Relaxed structures from a DFT study of Al on Hf's site in a stack of monoclinic HfO2(010) between TiN(001) electrodes with 7.5 more O per nm²

They can include metastable forms and reference structures, such as a clean host or a free molecule. Learned potentials proposed many of the starting structures, and made any amorphous part.

A periodic cell (AlHf55N60O128Ti60), relaxed in r2SCAN:
304
Lattice="10.59 0 0 3.6134 10.0883 0 0.1705 -0.6816 30.7804" pbc="T T T"
Ti 1.59 4.241 0.005
Ti 3.894 5.972 0.026
Ti 12.763 8.484 0.036
Ti 3.302 1.724 0.155
N 10.102 4.835 0.213
N 5.962 5.484 0.239
N 8.292 7.235 0.156
N 9.591 0.374 0.337
N 1.231 2.171 0.321
N 7.58 3.092 0.334
N 3.598 3.856 0.299
N 12.445 6.372 0.265
N 4.274 7.979 0.338
N 10.718 8.886 0.258
N 6.583 9.708 0.348
N 5.314 1.431 0.356
Ti 10.033 4.718 2.126
Ti 8.328 7.221 2.096
Ti 7.701 3.013 2.234
Ti 9.463 0.49 2.29
N 7.402 0.91 2.262
Ti 5.354 1.332 2.332
Ti 1.185 2.174 2.31
N 12.103 4.277 2.283
N 8.028 5.139 2.3
Ti 5.987 5.534 2.281
N 3.911 5.946 2.313
Ti 12.42 6.375 2.313
N 12.754 8.464 2.326
Ti 10.67 8.9 2.258
Ti 6.606 9.68 2.323
N 0.935 0.047 2.373
N 3.274 1.744 2.356
N 9.749 2.609 2.396
N 5.646 3.443 2.394
Ti 3.624 3.859 2.367
N 10.36 6.798 2.386
N 6.306 7.609 2.392
Ti 4.251 8.034 2.366
N 8.647 9.296 2.367
Ti 12.083 4.288 4.443
Ti 0.911 0.065 4.489
N 9.447 0.486 4.466
Ti 7.395 0.904 4.477
N 5.343 1.321 4.489
Ti 3.288 1.742 4.465
N 1.217 2.172 4.464
Ti 9.739 2.621 4.466
N 7.708 3.018 4.491
Ti 5.676 3.434 4.496
N 3.585 3.851 4.472
N 10.064 4.696 4.458
Ti 8.044 5.107 4.492
N 5.982 5.523 4.479
Ti 3.906 5.948 4.475
N 12.421 6.373 4.476
Ti 10.36 6.788 4.462
N 8.339 7.2 4.495
Ti 6.32 7.608 4.51
N 4.228 8.045 4.482
Ti 12.728 8.461 4.458
N 10.696 8.878 4.463
Ti 8.665 9.275 4.489
N 6.597 9.724 4.491
N 0.925 0.064 6.599
Ti 9.436 0.475 6.625
N 3.266 1.76 6.582
Ti 1.207 2.217 6.635
N 9.757 2.6 6.588
N 5.65 3.431 6.627
Ti 3.562 3.861 6.591
N 12.098 4.287 6.559
N 8.044 5.1 6.569
Ti 5.984 5.521 6.642
N 3.902 5.95 6.637
Ti 4.189 8.036 6.588
N 12.758 8.453 6.559
N 8.655 9.287 6.558
Ti 6.628 9.722 6.645
N 7.388 0.897 6.691
Ti 5.328 1.315 6.665
Ti 7.735 2.996 6.697
Ti 12.416 6.361 6.676
N 10.375 6.757 6.654
N 6.3 7.619 6.669
Ti 10.703 8.883 6.722
Ti 8.37 7.18 6.83
Ti 10.076 4.676 6.863
N 9.476 0.374 8.6
N 5.203 1.427 8.62
N 1.232 2.188 8.608
N 3.54 3.915 8.616
N 10.826 8.805 8.62
N 6.582 9.724 8.634
N 7.685 3.011 8.695
N 5.958 5.523 8.684
N 12.441 6.411 8.717
N 8.3 7.075 8.746
N 4.214 8.039 8.652
Ti 0.898 0.085 8.802
N 10.113 4.664 8.8
Ti 5.644 3.409 8.915
Ti 3.921 5.922 8.935
Ti 6.223 7.658 8.953
Ti 7.475 0.827 9.054
Ti 3.166 1.937 9.193
Ti 10.371 6.871 9.325
Ti 12.801 8.378 9.289
Ti 9.68 2.618 9.529
Ti 12.146 4.153 9.526
Ti 7.986 5.091 9.628
Ti 8.33 9.804 9.732
O 6.43 0.304 10.509
O 1.052 0.362 10.542
O 8.627 1.301 10.615
O 2.732 3.02 10.703
O 5.572 3.292 10.686
O 3.744 0.818 10.799
O 10.894 3.093 10.834
O 3.95 5.854 10.822
O 11.298 7.81 10.828
O 6.043 7.927 10.825
O 9.328 6.165 10.881
O 8.616 3.731 10.992
O 11.974 5.297 11.047
O 13.633 8.397 11.024
O 6.896 5.521 11.091
O 8.524 8.584 11.165
Hf 5.151 4.739 12.032
Hf 10.265 4.714 12.027
Hf 4.802 9.093 11.974
Hf 10.244 9.128 12.104
Hf 12.843 6.828 12.198
Hf 7.573 7.044 12.258
Hf 2.984 1.9 12.416
Hf 8.299 2.096 12.422
O 1.461 0.736 13.073
O 6.796 0.828 13.052
O 4.421 3.218 13.282
O 6.086 5.947 13.339
O 9.727 3.271 13.435
O 3.468 5.632 13.412
O 11.342 5.889 13.358
O 11.675 8.343 13.406
O 6.343 8.403 13.416
O 1.819 3.2 13.521
O 7.047 3.323 13.481
O 8.729 5.708 13.464
O 3.664 8.176 13.452
O 9.382 0.805 13.631
O 9.016 8.243 13.574
O 4.104 0.759 13.714
Hf 5.688 1.919 14.443
Hf 11.01 1.915 14.459
Hf 10.213 6.945 14.642
Hf 4.92 6.985 14.593
Hf 3.053 4.168 14.892
Hf 8.324 4.214 14.94
Hf 12.879 9.258 14.911
Hf 7.596 9.196 14.993
O 0.389 0.197 15.595
O 5.684 0.2 15.61
O 4.694 5.273 15.661
O 9.978 5.271 15.712
O 1.64 2.816 16.007
O 4.29 2.801 15.95
O 6.94 2.832 15.97
O 9.589 2.808 15.987
O 6.159 7.843 15.981
O 3.493 7.863 16.049
O 11.44 7.902 15.973
O 12.67 5.328 16.231
O 8.323 0.254 16.34
O 7.376 5.362 16.274
O 8.71 7.828 16.262
O 3.023 0.251 16.357
Hf 5.741 4.219 17.051
Hf 11.03 4.206 17.067
Hf 4.971 9.249 17.091
Hf 10.203 9.269 17.118
Al 7.379 6.844 17.411
Hf 3.046 1.957 17.497
Hf 8.345 1.957 17.49
Hf 12.836 6.978 17.501
O 5.849 5.936 18.149
O 1.352 0.886 18.198
O 6.638 0.942 18.177
O 11.142 5.924 18.2
O 4.472 3.351 18.506
O 9.763 3.358 18.516
O 6.44 8.313 18.513
O 1.828 3.355 18.61
O 7.128 3.384 18.585
O 3.729 8.39 18.573
O 11.685 8.376 18.574
O 9.138 8.608 18.736
O 8.421 6.069 18.822
O 9.288 0.893 18.947
O 3.214 5.921 18.904
O 3.98 0.918 18.967
Hf 10.979 1.97 19.644
Hf 4.954 6.994 19.598
Hf 10.158 7.046 19.589
Hf 5.698 1.972 19.651
Hf 8.379 4.341 19.997
Hf 7.607 9.236 20.018
Hf 3.11 4.235 20.068
Hf 12.892 9.261 20.081
O 0.378 0.263 20.778
O 5.658 0.31 20.827
O 4.82 5.309 20.778
O 10.077 5.338 20.757
O 1.664 2.846 21.122
O 6.963 2.876 21.114
O 9.599 2.879 21.136
O 6.158 7.888 21.087
O 11.449 7.9 21.105
O 4.311 2.863 21.172
O 3.519 7.894 21.217
O 8.81 7.902 21.228
O 3.028 0.239 21.529
O 8.323 0.259 21.528
O 7.441 5.338 21.496
O 12.741 5.315 21.492
Hf 5.762 4.245 22.211
Hf 11.031 4.244 22.175
Hf 4.945 9.272 22.216
Hf 10.222 9.291 22.222
Hf 3.058 1.938 22.63
Hf 8.351 1.976 22.624
Hf 12.832 7.021 22.648
Hf 7.544 7.043 22.652
O 1.346 0.887 23.37
O 6.648 0.902 23.401
O 11.176 5.896 23.424
O 5.885 5.908 23.464
O 9.781 3.367 23.649
O 1.824 3.333 23.743
O 4.496 3.36 23.68
O 6.335 8.414 23.716
O 8.981 8.426 23.75
O 11.628 8.397 23.742
O 7.12 3.343 23.752
O 3.684 8.415 23.773
O 3.261 5.938 24.04
O 8.575 5.941 24.011
O 3.989 0.929 24.141
O 9.271 0.914 24.116
Hf 5.688 1.976 24.831
Hf 10.976 1.971 24.791
Hf 4.914 7.046 24.819
Hf 10.219 7.024 24.792
Hf 3.058 4.23 25.131
Hf 8.337 4.274 25.138
Hf 7.55 9.303 25.28
Hf 12.862 9.286 25.282
O 10.837 0.349 26.035
O 5.561 0.333 26.112
O 9.543 2.969 26.212
O 11.5 7.898 26.236
O 6.144 8.01 26.196
O 1.627 2.804 26.324
O 6.897 2.888 26.325
O 4.304 3.035 26.278
O 9.827 5.508 26.26
O 4.497 5.574 26.294
O 8.83 7.948 26.299
O 12.471 5.26 26.384
O 7.203 5.351 26.393
O 3.543 7.985 26.444
O 8.151 0.299 26.68
O 2.887 0.383 26.662
Hf 10.259 9.13 27.314
Hf 4.989 9.29 27.327
Hf 10.986 4.166 27.486
Hf 5.708 4.409 27.555
Hf 8.315 2.084 27.651
Hf 2.821 6.464 27.7
Hf 8.302 6.508 27.722
Hf 3.175 2.117 27.765
O 10.035 2.633 28.601
O 11.67 5.695 28.64
O 4.935 2.817 28.706
O 6.598 5.922 28.704
O 9.955 7.49 28.741
O 0.628 0.305 28.935
O 1.934 3.288 28.907
O 7.261 3.407 28.912
O 9.241 5.05 28.852
O 4.039 5.356 28.897
O 7.677 8.129 28.903
O 13.008 7.915 29.044
O 5.253 8.189 29.036
O 6.328 -0.166 29.119
O 3.321 0.763 29.194
O 8.531 0.806 29.23
Ti 10.244 1.401 30.011
Ti 10.585 6.127 30.112
Ti 6.428 7.063 30.229
Ti 8.891 8.601 30.209
Ti 5.773 2.835 30.445
Ti 8.201 4.344 30.415
Ti 4.819 9.277 30.545
Ti 7.483 0.296 30.687

A periodic cell (AlHf55N60O128Ti60), relaxed in r2SCAN:
304
Lattice="10.59 0 0 3.6134 10.0883 0 0.1705 -0.6816 30.7804" pbc="T T T"
Ti 1.591 4.238 0.004
Ti 3.895 5.969 0.026
Ti 12.764 8.481 0.037
Ti 3.303 1.722 0.155
N 10.104 4.833 0.213
N 5.964 5.481 0.241
N 8.292 7.234 0.157
N 9.592 0.37 0.338
N 1.232 2.169 0.322
N 7.582 3.088 0.335
N 3.599 3.854 0.299
N 12.448 6.369 0.267
N 4.275 7.976 0.34
N 10.72 8.883 0.258
N 6.585 9.705 0.349
N 5.315 1.43 0.356
Ti 10.035 4.715 2.124
Ti 8.33 7.218 2.095
Ti 7.703 3.009 2.233
Ti 9.465 0.487 2.291
N 7.404 0.906 2.262
Ti 5.356 1.329 2.332
Ti 1.186 2.172 2.309
N 12.105 4.274 2.283
N 8.03 5.136 2.299
Ti 5.99 5.53 2.28
N 3.913 5.942 2.313
Ti 12.422 6.372 2.312
N 12.755 8.46 2.327
Ti 10.671 8.896 2.257
Ti 6.608 9.677 2.322
N 0.937 0.044 2.372
N 3.276 1.741 2.355
N 9.751 2.605 2.396
N 5.648 3.44 2.394
Ti 3.626 3.857 2.366
N 10.362 6.794 2.386
N 6.308 7.606 2.391
Ti 4.253 8.031 2.365
N 8.649 9.293 2.367
Ti 12.084 4.285 4.443
Ti 0.914 0.062 4.488
N 9.45 0.483 4.465
Ti 7.397 0.901 4.477
N 5.345 1.318 4.488
Ti 3.291 1.739 4.464
N 1.219 2.169 4.463
Ti 9.74 2.618 4.465
N 7.71 3.014 4.49
Ti 5.678 3.43 4.494
N 3.587 3.848 4.471
N 10.066 4.693 4.458
Ti 8.046 5.103 4.491
N 5.984 5.519 4.478
Ti 3.909 5.945 4.474
N 12.424 6.37 4.475
Ti 10.362 6.785 4.462
N 8.342 7.197 4.495
Ti 6.323 7.605 4.509
N 4.23 8.042 4.481
Ti 12.73 8.457 4.457
N 10.698 8.875 4.463
Ti 8.668 9.273 4.488
N 6.599 9.72 4.489
N 0.928 0.061 6.596
Ti 9.439 0.471 6.619
N 3.266 1.758 6.58
Ti 1.209 2.214 6.631
N 9.759 2.597 6.587
N 5.652 3.429 6.626
Ti 3.565 3.859 6.587
N 12.1 4.284 6.559
N 8.046 5.095 6.566
Ti 5.987 5.516 6.64
N 3.905 5.947 6.635
Ti 4.192 8.031 6.585
N 12.76 8.448 6.558
N 8.657 9.283 6.556
Ti 6.63 9.72 6.644
N 7.39 0.893 6.693
Ti 5.329 1.314 6.665
Ti 7.736 2.993 6.697
Ti 12.418 6.357 6.671
N 10.378 6.753 6.653
N 6.303 7.615 6.666
Ti 10.705 8.879 6.72
Ti 8.374 7.175 6.827
Ti 10.078 4.672 6.858
N 9.48 0.369 8.594
N 5.198 1.43 8.616
N 1.23 2.189 8.605
N 3.542 3.915 8.611
N 4.217 8.036 8.648
N 10.829 8.8 8.619
N 6.587 9.723 8.629
N 7.688 3.006 8.695
N 5.964 5.519 8.684
N 12.442 6.402 8.719
N 8.305 7.059 8.742
Ti 0.899 0.078 8.797
N 10.116 4.659 8.8
Ti 5.645 3.407 8.92
Ti 3.923 5.92 8.933
Ti 6.229 7.651 8.944
Ti 7.484 0.819 9.041
Ti 3.161 1.943 9.185
Ti 10.372 6.87 9.323
Ti 12.806 8.371 9.288
Ti 9.688 2.616 9.519
Ti 12.147 4.16 9.516
Ti 7.986 5.088 9.627
Ti 8.326 9.818 9.73
O 6.434 0.319 10.504
O 1.059 0.356 10.537
O 8.641 1.286 10.609
O 2.731 3.028 10.694
O 5.568 3.299 10.689
O 3.74 0.824 10.798
O 10.898 3.088 10.833
O 3.953 5.851 10.819
O 11.304 7.809 10.827
O 6.052 7.913 10.802
O 9.335 6.16 10.889
O 8.619 3.721 10.99
O 13.643 8.38 11.022
O 11.974 5.299 11.053
O 6.904 5.514 11.101
O 8.538 8.584 11.148
Hf 5.153 4.75 12.042
Hf 10.268 4.701 12.018
Hf 4.818 9.088 11.969
Hf 10.252 9.135 12.088
Hf 12.852 6.819 12.194
Hf 7.583 7.048 12.251
Hf 2.975 1.917 12.408
Hf 8.287 2.073 12.4
O 1.46 0.738 13.071
O 6.787 0.828 13.062
O 4.411 3.231 13.283
O 6.386 8.433 13.336
O 9.705 3.269 13.435
O 3.468 5.629 13.396
O 11.355 5.827 13.4
O 6.089 5.964 13.352
O 11.674 8.309 13.407
O 1.805 3.203 13.509
O 7.029 3.325 13.458
O 8.755 5.707 13.495
O 3.675 8.188 13.452
O 9.378 0.805 13.608
O 9.042 8.249 13.554
O 4.091 0.781 13.709
Hf 11.008 1.91 14.45
Hf 5.666 1.936 14.463
Hf 4.908 6.997 14.617
Hf 10.248 6.972 14.599
Hf 3.022 4.189 14.891
Hf 8.286 4.158 14.883
Hf 12.883 9.27 14.918
Hf 7.55 9.236 14.97
O 0.349 0.239 15.602
O 5.656 0.221 15.62
O 4.605 5.323 15.718
O 4.266 2.832 15.943
O 6.078 8.01 15.869
O 6.931 2.843 15.969
O 1.625 2.85 15.998
O 9.593 2.896 15.972
O 9.735 5.477 16.013
O 3.46 7.878 16.039
O 11.425 7.939 15.977
O 7.254 5.363 16.146
O 8.767 7.847 16.143
O 12.558 5.377 16.167
O 8.309 0.285 16.331
O 3.018 0.298 16.356
Hf 11.047 4.213 17.104
Hf 5.699 4.301 17.11
Al 8.35 6.371 17.051
Hf 4.964 9.254 17.114
Hf 10.199 9.307 17.118
Hf 3.038 1.973 17.497
Hf 8.337 1.976 17.49
Hf 12.813 7.01 17.512
O 1.303 0.964 18.147
O 6.637 0.946 18.184
O 11.168 5.935 18.248
O 5.807 5.868 18.284
O 4.452 3.343 18.523
O 9.763 3.344 18.519
O 3.618 8.386 18.542
O 1.813 3.401 18.603
O 7.129 3.381 18.586
O 11.631 8.4 18.593
O 8.567 5.929 18.735
O 9.068 8.517 18.664
O 6.16 8.552 18.688
O 3.189 5.924 18.898
O 3.972 0.918 18.963
O 9.262 0.909 18.962
Hf 10.981 1.966 19.643
Hf 4.94 7.02 19.585
Hf 10.182 7.064 19.641
Hf 5.681 1.97 19.658
Hf 8.387 4.283 20.036
Hf 7.566 9.22 19.994
Hf 3.11 4.258 20.08
Hf 12.887 9.271 20.08
O 0.386 0.26 20.764
O 5.67 0.289 20.8
O 4.772 5.332 20.841
O 10.064 5.339 20.79
O 1.665 2.851 21.119
O 6.961 2.869 21.12
O 9.592 2.874 21.147
O 6.166 7.844 21.145
O 11.454 7.902 21.123
O 4.313 2.856 21.176
O 3.508 7.914 21.227
O 8.812 7.885 21.205
O 3.032 0.227 21.531
O 8.323 0.257 21.546
O 7.433 5.336 21.475
O 12.72 5.327 21.497
Hf 11.036 4.245 22.188
Hf 5.752 4.255 22.21
Hf 4.948 9.26 22.213
Hf 10.213 9.298 22.221
Hf 3.058 1.93 22.627
Hf 8.346 1.967 22.642
Hf 7.54 7.043 22.646
Hf 12.84 7.024 22.66
O 1.341 0.883 23.365
O 6.637 0.899 23.401
O 11.193 5.887 23.449
O 5.909 5.894 23.491
O 1.828 3.326 23.746
O 4.496 3.358 23.683
O 9.783 3.358 23.656
O 6.335 8.411 23.733
O 8.977 8.421 23.74
O 11.627 8.395 23.749
O 7.121 3.334 23.761
O 3.689 8.41 23.782
O 3.276 5.932 24.04
O 8.59 5.93 24.003
O 3.986 0.927 24.145
O 9.267 0.908 24.129
Hf 5.684 1.978 24.835
Hf 10.98 1.962 24.794
Hf 4.925 7.041 24.825
Hf 10.219 7.022 24.791
Hf 3.06 4.227 25.128
Hf 8.339 4.274 25.136
Hf 7.55 9.3 25.282
Hf 12.865 9.277 25.288
O 10.84 0.344 26.04
O 5.563 0.33 26.113
O 9.542 2.968 26.215
O 11.503 7.892 26.243
O 6.152 8.004 26.21
O 1.626 2.799 26.327
O 6.893 2.884 26.334
O 4.303 3.033 26.28
O 9.828 5.509 26.266
O 4.497 5.571 26.303
O 8.833 7.946 26.297
O 7.204 5.348 26.394
O 12.472 5.254 26.385
O 3.548 7.981 26.451
O 8.154 0.295 26.685
O 2.888 0.381 26.663
Hf 10.261 9.127 27.314
Hf 4.992 9.286 27.33
Hf 10.986 4.163 27.484
Hf 5.71 4.404 27.555
Hf 8.315 2.082 27.651
Hf 2.822 6.459 27.699
Hf 8.302 6.506 27.72
Hf 3.174 2.114 27.766
O 10.035 2.632 28.604
O 11.67 5.691 28.642
O 4.935 2.814 28.707
O 6.598 5.92 28.705
O 9.955 7.487 28.743
O 0.629 0.302 28.939
O 1.935 3.285 28.909
O 7.262 3.405 28.916
O 9.239 5.049 28.854
O 4.038 5.353 28.901
O 7.678 8.128 28.903
O 13.008 7.91 29.046
O 5.255 8.187 29.041
O 6.329 -0.17 29.121
O 3.321 0.76 29.195
O 8.532 0.803 29.232
Ti 10.244 1.399 30.01
Ti 10.585 6.125 30.11
Ti 6.429 7.059 30.229
Ti 8.89 8.598 30.209
Ti 5.775 2.832 30.445
Ti 8.203 4.341 30.416
Ti 4.821 9.275 30.549
Ti 7.484 0.292 30.687

A periodic cell (AlHf55N60O128Ti60, net moment 0.6 μB), relaxed in HSE06:
304
Lattice="10.59 0 0 3.6134 10.0883 0 0.1705 -0.6816 30.7804" pbc="T T T"
Ti 1.641 4.281 0.032
Ti 3.905 5.928 0.054
Ti 12.732 8.433 0.073
Ti 3.289 1.723 0.175
N 10.106 4.868 0.24
N 8.279 7.276 0.185
N 1.231 2.139 0.349
N 3.591 3.847 0.326
N 5.992 5.493 0.257
N 12.451 6.367 0.277
N 10.733 8.804 0.289
N 9.576 0.366 0.362
N 5.306 1.406 0.377
N 7.59 3.071 0.356
N 4.285 7.977 0.371
N 6.539 9.714 0.379
Ti 10.008 4.737 2.086
Ti 8.328 7.227 2.101
Ti 9.48 0.448 2.274
N 7.399 0.889 2.26
Ti 5.361 1.29 2.299
Ti 1.145 2.204 2.313
Ti 7.675 2.984 2.341
N 12.096 4.26 2.288
N 8.03 5.146 2.308
Ti 5.992 5.559 2.288
N 3.928 5.923 2.312
N 12.762 8.461 2.343
Ti 10.656 8.907 2.268
N 0.917 0.055 2.392
N 3.277 1.753 2.368
N 9.768 2.589 2.406
N 5.638 3.438 2.388
Ti 3.682 3.827 2.402
Ti 12.438 6.354 2.38
N 10.35 6.783 2.413
N 6.306 7.596 2.402
Ti 4.255 8.011 2.362
N 8.653 9.292 2.372
Ti 6.595 9.686 2.38
Ti 12.067 4.325 4.431
Ti 0.944 0.012 4.492
N 9.434 0.478 4.472
Ti 7.398 0.94 4.481
N 5.349 1.311 4.485
Ti 3.296 1.672 4.464
N 1.229 2.15 4.459
Ti 9.714 2.646 4.462
N 7.718 3.018 4.479
Ti 5.706 3.384 4.491
N 3.579 3.851 4.463
N 10.063 4.686 4.459
Ti 8.048 5.069 4.486
N 5.988 5.503 4.478
Ti 3.9 5.983 4.475
N 12.415 6.367 4.483
Ti 10.369 6.748 4.46
N 8.334 7.201 4.491
Ti 6.344 7.655 4.507
N 4.231 8.038 4.478
Ti 12.716 8.399 4.458
N 10.707 8.856 4.46
Ti 8.635 9.285 4.496
N 6.6 9.712 4.489
N 12.093 4.266 6.539
N 8.048 5.104 6.543
N 12.772 8.455 6.546
N 0.917 0.064 6.591
Ti 9.466 0.463 6.618
N 3.268 1.762 6.557
Ti 1.2 2.25 6.623
N 9.778 2.583 6.559
Ti 7.708 2.97 6.607
N 5.642 3.426 6.613
Ti 3.598 3.837 6.57
Ti 5.976 5.529 6.642
N 3.912 5.937 6.632
Ti 12.422 6.33 6.592
N 10.37 6.741 6.641
Ti 4.177 8.014 6.564
N 8.668 9.276 6.553
Ti 6.624 9.718 6.587
N 7.391 0.871 6.69
Ti 5.323 1.303 6.705
N 6.303 7.598 6.655
Ti 10.701 8.896 6.693
Ti 8.387 7.154 6.848
Ti 10.065 4.66 6.873
N 9.482 0.4 8.577
N 5.177 1.447 8.593
N 1.267 2.183 8.573
N 3.522 3.91 8.577
N 5.968 5.495 8.64
N 4.227 8.039 8.629
N 10.865 8.775 8.579
N 6.593 9.712 8.617
N 7.681 3 8.671
N 12.428 6.364 8.714
N 8.291 7.03 8.714
Ti 0.914 0.048 8.774
N 10.122 4.634 8.773
Ti 5.703 3.412 8.885
Ti 3.888 5.95 8.893
Ti 6.192 7.666 8.94
Ti 7.518 0.782 9.009
Ti 3.136 1.997 9.161
Ti 12.85 8.376 9.243
Ti 10.466 6.904 9.281
Ti 9.646 2.626 9.537
Ti 12.127 4.206 9.504
Ti 8.002 5.146 9.614
Ti 8.283 9.84 9.742
O 6.433 0.269 10.435
O 1.048 0.352 10.501
O 8.619 1.309 10.597
O 5.571 3.319 10.64
O 2.704 3.036 10.666
O 3.736 0.86 10.774
O 10.876 3.112 10.79
O 3.932 5.854 10.778
O 9.332 6.168 10.828
O 11.289 7.811 10.826
O 6.03 7.933 10.804
O 8.613 3.737 10.969
O 11.961 5.297 11.03
O 6.902 5.539 11.049
O 13.636 8.394 10.998
O 8.502 8.603 11.133
Hf 4.787 9.105 11.948
Hf 10.243 4.73 12.002
Hf 5.133 4.761 11.983
Hf 10.234 9.136 12.069
Hf 12.828 6.849 12.177
Hf 7.561 7.063 12.236
Hf 2.969 1.927 12.4
Hf 8.294 2.104 12.407
O 1.443 0.758 13.038
O 6.775 0.847 13.002
O 4.422 3.237 13.25
O 11.323 5.912 13.326
O 6.066 5.968 13.289
O 9.725 3.282 13.417
O 3.458 5.648 13.393
O 8.719 5.721 13.447
O 3.65 8.188 13.435
O 6.333 8.415 13.395
O 11.659 8.362 13.395
O 1.822 3.205 13.524
O 7.057 3.317 13.488
O 9.001 8.25 13.542
O 9.366 0.824 13.634
O 4.085 0.787 13.706
Hf 5.683 1.929 14.428
Hf 11.003 1.923 14.453
Hf 4.912 6.995 14.571
Hf 10.203 6.959 14.623
Hf 3.056 4.184 14.881
Hf 8.328 4.224 14.931
Hf 12.873 9.267 14.902
Hf 7.589 9.212 14.976
O 0.384 0.205 15.582
O 5.685 0.205 15.586
O 4.7 5.282 15.64
O 9.985 5.281 15.692
O 4.289 2.817 15.937
O 1.638 2.831 16.003
O 6.939 2.847 15.967
O 9.587 2.823 15.982
O 3.488 7.875 16.039
O 6.148 7.865 15.955
O 11.433 7.911 15.963
O 12.674 5.333 16.231
O 8.703 7.845 16.243
O 8.318 0.258 16.34
O 7.377 5.372 16.271
O 3.019 0.26 16.352
Hf 5.743 4.232 17.044
Hf 11.029 4.218 17.063
Hf 4.971 9.256 17.083
Hf 10.199 9.278 17.11
Al 7.382 6.848 17.416
Hf 3.041 1.964 17.491
Hf 8.339 1.962 17.485
Hf 12.833 6.986 17.495
O 5.848 5.945 18.143
O 1.354 0.894 18.194
O 6.636 0.949 18.171
O 11.143 5.932 18.196
O 4.47 3.352 18.501
O 9.762 3.358 18.514
O 6.438 8.312 18.506
O 1.825 3.356 18.611
O 7.125 3.384 18.587
O 3.727 8.39 18.569
O 11.681 8.378 18.573
O 9.135 8.604 18.73
O 8.422 6.072 18.825
O 9.288 0.901 18.95
O 3.212 5.93 18.906
O 3.981 0.925 18.965
Hf 10.977 1.972 19.646
Hf 4.951 6.996 19.598
Hf 10.156 7.049 19.592
Hf 5.693 1.975 19.651
Hf 8.38 4.342 20.001
Hf 7.609 9.244 20.016
Hf 3.109 4.243 20.069
Hf 12.892 9.268 20.082
O 0.374 0.265 20.779
O 5.655 0.311 20.826
O 4.818 5.31 20.778
O 10.074 5.339 20.759
O 1.663 2.855 21.127
O 6.962 2.883 21.119
O 9.598 2.889 21.145
O 6.157 7.897 21.086
O 11.447 7.909 21.108
O 4.31 2.873 21.177
O 3.515 7.905 21.225
O 8.806 7.912 21.234
O 3.023 0.242 21.535
O 8.319 0.261 21.536
O 7.437 5.338 21.502
O 12.737 5.316 21.501
Hf 5.761 4.248 22.218
Hf 11.03 4.248 22.186
Hf 4.946 9.276 22.223
Hf 10.221 9.296 22.23
Hf 3.055 1.94 22.638
Hf 8.348 1.976 22.635
Hf 7.54 7.041 22.658
Hf 12.827 7.021 22.656
O 1.346 0.891 23.376
O 6.647 0.907 23.406
O 11.171 5.901 23.433
O 5.88 5.912 23.467
O 4.495 3.356 23.691
O 9.781 3.359 23.664
O 6.332 8.408 23.722
O 11.625 8.393 23.749
O 1.824 3.33 23.758
O 7.12 3.344 23.764
O 3.68 8.41 23.786
O 8.978 8.421 23.76
O 8.566 5.942 24.032
O 9.27 0.915 24.136
O 3.253 5.939 24.059
O 3.987 0.931 24.157
Hf 5.688 1.976 24.846
Hf 10.978 1.965 24.808
Hf 4.906 7.041 24.83
Hf 10.21 7.026 24.806
Hf 3.06 4.231 25.15
Hf 8.34 4.273 25.159
Hf 7.55 9.305 25.292
Hf 12.861 9.285 25.296
O 10.844 0.337 26.049
O 5.562 0.327 26.122
O 9.556 2.974 26.239
O 11.483 7.916 26.237
O 6.133 8.017 26.197
O 1.633 2.803 26.339
O 6.91 2.88 26.334
O 4.311 3.036 26.295
O 9.829 5.507 26.282
O 4.503 5.568 26.31
O 8.825 7.948 26.325
O 7.217 5.339 26.434
O 12.484 5.25 26.426
O 3.536 7.976 26.476
O 8.154 0.296 26.706
O 2.891 0.373 26.697
Hf 10.259 9.134 27.336
Hf 4.992 9.275 27.347
Hf 10.997 4.159 27.515
Hf 5.715 4.402 27.585
Hf 8.329 2.082 27.671
Hf 2.837 6.447 27.743
Hf 3.182 2.119 27.79
Hf 8.325 6.495 27.754
O 10.052 2.623 28.632
O 4.934 2.818 28.726
O 11.664 5.693 28.671
O 6.613 5.932 28.736
O 9.959 7.487 28.765
O 1.941 3.288 28.93
O 7.269 3.396 28.916
O 9.238 5.045 28.905
O 4.066 5.348 28.922
O 0.638 0.277 28.97
O 7.704 8.123 28.955
O 13.03 7.886 29.097
O 5.288 8.191 29.078
O 6.374 -0.181 29.16
O 3.333 0.778 29.227
O 8.561 0.815 29.255
Ti 10.282 1.381 30.007
Ti 10.574 6.081 30.133
Ti 8.943 8.583 30.211
Ti 6.46 7.04 30.253
Ti 5.737 2.807 30.478
Ti 8.121 4.273 30.458
Ti 4.84 9.233 30.584
Ti 7.509 0.39 30.724
